Computed values

With r2SCAN on HSE06 geometries, we obtain for the tungsten-lutetium pair (WHf–LuHf) in m-hafnium oxide (charge 0, spin 1/2, about C1 symmetry, nucleus: O with 1 W at 1.92 Å, 1 Hf at 2.10 Å and 1 Lu at 2.32 Å, 1.92 Å from the atom with the most spin) a quadrupole coupling eQVzz/h of ¹⁷O of -2.81 MHz and a net spin on the atom (in its Voronoi cell) of 0.039 electrons. With hybrid DFT (HSE06), we obtain for the tantalum-scandium pair (TaZr–ScZr) in m-zirconia (charge +1, spin 1/2, about C1 symmetry, nucleus: O with 3 Zr at 2.06 to 2.16 Å, 2.73 Å from the atom with the most spin) (remark: the sign means little, as η is near 1) a quadrupole coupling eQVzz/h of ¹⁷O of 0.56 MHz and a field-gradient asymmetry η of 0.92. Calculations on La on Hf's site next to interstitial H in HfSiO4 [I41/amd] (charge -1, spin 1/2, about C1 symmetry, nucleus: O with 1 Si at 1.63 Å, 1 Hf at 2.11 Å and 1 La at 2.50 Å, 1.91 Å from the atom with the most spin) with r2SCAN on HSE06 geometries (remark: this charge is never the stable one) yield a quadrupole coupling eQVzz/h of ¹⁷O of -3.35 MHz and a net spin on the atom (in its Voronoi cell) of 0.157 electrons. With r2SCAN on HSE06 geometries, we obtain for the copper-lanthanum pair (Cu_i–La_Al) in α-alumina (charge 0, spin 1/2, about C1 symmetry, nucleus: O with 3 Al at 1.77 to 1.87 Å and 1 La at 2.18 Å, 2.38 Å from the atom with the most spin) (remark: this charge is never the stable one) a quadrupole coupling eQVzz/h of ¹⁷O of 3.37 MHz and a net spin on the atom (in its Voronoi cell) of 0.078 electrons. With PBEsol on HSE06 geometries, we obtain for Cu on Zn's site next to Li on Zn's site in wurtzite ZnO [P63mc] (charge -1, spin 1/2, about Cs symmetry, nucleus: O with 3 Zn at 1.95 to 1.96 Å and 1 Cu at 2.00 Å, 2.0 Å from the atom with the most spin) (remark: the sign means little, as η is near 1) a quadrupole coupling eQVzz/h of ¹⁷O of -1.20 MHz. Calculations on the vacancy-strontium pair (VO–SrHf) in HZO (HfZrO4) [Pc, No. 7] (polar orthorhombic phase, Hf and Zr in alternate (001) planes, charge +1, spin 1/2, on the O site with 2 Hf and 1 Zr at a mean 2.11 Å, about C1 symmetry, nucleus: O with 1 Hf at 2.11 Å, 2 Zr at 2.17 to 2.18 Å and 1 Sr at 2.72 Å, 2.67 Å from the atom with the most spin) with PBEsol on HSE06 geometries (remark: this charge is never the stable one; the sign means little, as η is near 1) yield a quadrupole coupling eQVzz/h of ¹⁷O of -1.55 MHz. With r2SCAN on HSE06 geometries, we obtain for the sodium-hafnium pair (Na_i–Hf_Si) in quartz (silica) [P3221, No. 154] (charge 0, spin 1/2, about C1 symmetry, nucleus: O with 1 Si at 1.60 Å and 1 Hf at 1.95 Å, 1.95 Å from the atom with the most spin) (remark: this charge is never the stable one) a quadrupole coupling eQVzz/h of ¹⁷O of -2.49 MHz and a net spin on the atom (in its Voronoi cell) of 0.049 electrons. With r2SCAN on HSE06 geometries, we obtain for C on O's site in rutile SnO2 [P42/mnm] (charge +3, spin 1/2, about C1 symmetry, nucleus: O with 1 C at 1.37 Å and 2 Sn at 2.12 to 2.17 Å, 1.37 Å from the atom with the most spin) (remark: this charge is never the stable one; a lower, rearranged state exists) a quadrupole coupling eQVzz/h of ¹⁷O of -6.98 MHz and a net spin on the atom (in its Voronoi cell) of 0.150 electrons. Calculations on the gallium-calcium pair (Ga_i–Ca_Ga) in beta-gallium oxide (charge +1, spin 1/2, on the Ga site with 6 O at a mean 2.00 Å, about C1 symmetry, nucleus: O with 3 Ga at 1.86 to 1.99 Å, 2.96 Å from the atom with the most spin) with r2SCAN on HSE06 geometries (remark: this charge is never the stable one) yield a quadrupole coupling eQVzz/h of ¹⁷O of 5.58 MHz and a net spin on the atom (in its Voronoi cell) of 0.087 electrons. Calculations on a missing zirconium atom (VZr) in tetragonal zirconium silicate (ZrSiO4) [I41/amd, No. 141] (charge -1, spin 1/2, about C1 symmetry, nucleus: O with 1 Si at 1.70 Å and 1 Zr at 2.38 Å, with the most spin) with r2SCAN on HSE06 geometries (remark: this charge is never the stable one; the state is in doubt) yield a quadrupole coupling eQVzz/h of ¹⁷O of -13.3 MHz and a net spin on the atom (in its Voronoi cell) of 0.803 electrons. Calculations on Si on Y's site in cubic Y2O3 [Ia-3] (charge +2, spin 1/2, on the Y site with 6 O at a mean 2.28 Å, about C1 symmetry, nucleus: O with 3 Y at 2.23 to 2.34 Å, with the most spin) with r2SCAN on HSE06 geometries yield a quadrupole coupling eQVzz/h of ¹⁷O of -12.8 MHz and a net spin on the atom (in its Voronoi cell) of 0.736 electrons. Calculations on rhodium substituting for germanium (RhGe) in rutile germanium dioxide (charge 0, spin 1/2, about D2h symmetry, nucleus: O with 3 Ge at 1.88 to 1.91 Å, 3.93 Å from the atom with the most spin, mean of 8 alike) with r2SCAN on HSE06 geometries yield a quadrupole coupling eQVzz/h of ¹⁷O of 7.81 MHz and a net spin on the atom (in its Voronoi cell) of 0.003 electrons.